Task: estimate the DFT (PBEsol) result for MgCd2ZnS3Te (Pm).
Answer: bulk modulus 57 GPa

Q: What does GAM give for VFe2Pb3 (Cmmm)?
A: The electronic density of states near the Fermi level (within about 0.4 eV) is 0.866 states/eV per atom, the spin polarization near the Fermi level is -13.21 % and the maximum local spin moment is 2.736 Bohr magnetons.

Task: estimate the r2SCAN meta-GGA result for triclinic Bi2HfO2S4Sr (#1).
Answer: formation energy -1.64 eV per atom

Q: What does r2SCAN meta-GGA give for rhombohedral ordered Cd0.5Zn0.5Se (#160)?
A: The volume is 25.7 Å³/atom.

Q: What does r²SCAN+D3(BJ) give for substitutional Ag on the Hg site (Ag_{Hg}) in trigonal Cd5HgS4Se2 (#156) (substitution level 1/4) (remark: doubtful)?
A: The net spin magnetization integrated over the cell is 0.443 Bohr magnetons and the maximum local spin moment is 0.062 Bohr magnetons.

Task: estimate the optPBE-vdW result for a neutral Nb monovacancy (V_{Nb}) in tetragonal CuNb2Sn (#123) (32-site supercell).
Answer: electronic density of states near the Fermi level (within about 0.4 eV) 0.576 states/eV per atom

Task: estimate the DFT (PBEsol) result for rhombohedral Pd2PtTe6(11-20) (#148) (slab thickness = 10.5 Å).
Answer: γ_surf 0.58 J/m2

Task: estimate the DFT (PBEsol) result for tetragonal CePtSi(100) (#109) (slab thickness = 10.2 Å).
Answer: electronic density of states near the Fermi level (within about 0.2 eV) 2.412 states/eV per atom

Task: estimate the HSE06 hybrid DFT result for the (010) surface of Sc6ZnSe5 (C2/m) (5.7 Å film) (remark: doubtful: it includes the strain energy of another functional's geometry).
Answer: γ_surf 0.92 J/m2

Task: estimate the HSE06 hybrid DFT result for the (10-10) surface of Ti2N (P-31m) (11.8 Å film).
Answer: electronic density of states near the Fermi level (within about 0.2 eV) 0.427 states/eV per atom

Q: What does DFT (PBEsol) give for Zn4Se2STe (I-42m)?
A: The theoretical density is 5.292 g/cm3, the average nearest-neighbor distance ⟨d_NN⟩ is 2.394 Å, the lattice parameter a is 5.670 Å, the cell length c is 11.31 Å, the mean nearest-neighbour (NN) distance of selenium for a coordination number of 4 is 2.450 Å and the mean nearest-neighbour (NN) distance of sulfur for a coordination number of 4 is 2.333 Å.

Task: estimate the r²SCAN+rVV10 result for substitutional As on the Se site (As_{Se}) in orthorhombic Fe3O3Se2Sr2 (#55) (substitution level 1/8) (remark: doubtful: it includes the strain energy of another functional's geometry).
Answer: substitution energy E_sub 1.16 eV